Calculated properties

PBEsol predicts that orthorhombic ZrTi2VSi2Ge2 [Pmm2] ((1+1) SL) has an average distance from Ge to its 12 nearest neighbors of 2.837 Å.